{"formula": "LiCa2Zn", "sg": "Fm-3m", "xc": "anisotropic Eliashberg theory in r²SCAN", "r2SCAN superconducting critical temperature from the anisotropic Eliashberg equations [K]": 0.1}